SOGGA run on ordered Hg0.75Zn0.25Te in Amm2, #38 finished: computed gap between filled and empty levels = 0.000 eV
PET-MAD-S 1.6+D3(BJ) (machine-learned potential) run on Cs2MgSnTe4 in I-42m, #121 finished: elastic constant C44 = 9.46 GPa, Poisson's ratio (Hill average) = 0.258, longitudinal speed of sound in a polycrystal = 2.561 km/s, transverse speed of sound in a polycrystal = 1.462 km/s, elastic Debye temperature = 143.1 K
HSE06 run on MnFe3B4 in Pmm2, Ru substituting for Fe (site 3 of 3), 1 in 12 (remark: doubtful: it includes the strain energy of another functional's geometry) finished: substitution energy = -0.70 eV
PBEsol run on Zn3In in Cmcm, (010) surface, 12.6 Å film finished: surface energy = 0.48 J/m2
HSE06 run on Mo2RhNi in Pmmm, #47 finished: density of states within about 0.2 eV of the Fermi level = 0.508 states/eV per atom, mean Fermi velocity = 4.880 10⁵ m/s
optPBE-vdW run on Nb3MoRu in Cmcm, #63, (010) face, 16.1 Å thick film finished: work function = 4.20 eV
r2SCAN run on AlSnO3 in P-31m, (11-20) surface, 5.0 Å film finished: mean distance to the nearest neighbour = 1.858 Å, distance between the film's outermost nuclei = 4.115 Å, shortest distance between two atoms = 1.770 Å
r2SCAN run on Sc3AuGa2 in P4/mmm, #123, (110) face, 7.2 Å thick film finished: surface energy = 1.23 J/m2
PBEsol run on Pb3GeSi4C4Sn4 in C2, #5 (remark: doubtful: it relaxed to a cell whose proportions differ from the given one's by over 8%) finished: formation energy = 0.55 eV/atom
HSE06 run on ordered Al2SiSe0.5S0.5 in I-4, #82 finished: volume = 22.5 Å³/atom
SevenNet-0 (machine-learned potential) run on Cd3STe2 in Imm2, #44, P_S defect, substitution level 1/5 finished: substitution energy = 1.27 eV
optB88-vdW run on BaTa2Se6 in C2/m, #12 (remark: doubtful) finished: mean electron effective mass = 0.77 m_e